Calculated properties

Within r²SCAN, TaW3 (P2/m, no. 10) is found to have a DOS at the Fermi level (SOC included) of 0.34 per eV per atom and an atomization energy per atom with SOC of 7.66 eV/atom. GeHfRhRu (I-4m2, no. 119) was studied in r²SCAN, where its DOS at the Fermi level (SOC included) equals 0.25 per eV per atom.